First-principles data

(2×2)-O/Ru(0001) (0.25 ML, hcp hollow), surface Ru atom (bonded to 9 Ru, and to N of the adsorbate; 1.2 Å below the adsorbate-free surface's top heavy atom) beside adsorbed atomic N, surface coverage 0.99 nm⁻² / r2SCAN ΔSCF on r2SCAN+rVV10 geometries / Ru 3d5/2 binding energy (referenced to the Fermi level, calibrated to one measured line) 279.92 eV / Ru 3d5/2 chemical shift referenced to the substrate's own Ru 3d5/2 line -0.08 eV / initial-state part of BE(Ru 3d5/2) − BE(substrate Ru 3d5/2) -0.05 eV / ΔBE_final(Ru 3d5/2) vs. substrate peak -0.03 eV
clean RuAl(110) slab, surface Ru atom (bonded to H, 6 Al and 4 Ru, and to C and Ru of the adsorbate; 0.1 Å above the adsorbate-free surface's top heavy atom) beside intact adsorbed Ru(EtCp)2, surface coverage 1.00 nm⁻² / PBEsol ΔSCF on r2SCAN+rVV10 geometries (remark: its lab check passed, but had no case like this; partly dissociated, with a bond stretched by over 18%; its calibration, in a metal, may not carry over; at best metastable, as a reacted form is lower) / Ru 3d5/2 binding energy (referenced to the Fermi level, calibrated to one measured line) 278.97 eV